DFT results

* model SiOCH: methylated a-SiO2, 2.8 Si-CH3 nm⁻², 1.4 OH nm⁻², WCl5 adsorbed, slab cell with a surface area of 1.45 nm²: HSE06-D3(BJ)//r2SCAN+rVV10 (remark: not checked against measurements; one patch of a glass that a learned potential made; the slab may have a lower form) energy change on adsorption of the intact molecule (negative if bound) -1.03 eV